{"compound": "CV2", "space_group": "P-3m1", "system": "neutral O interstitial, 27-atom cell, V-rich", "method": "rev-vdW-DF2", "remark": "doubtful: it includes the strain energy of another functional's geometry", "formation energy [eV]": -3.26}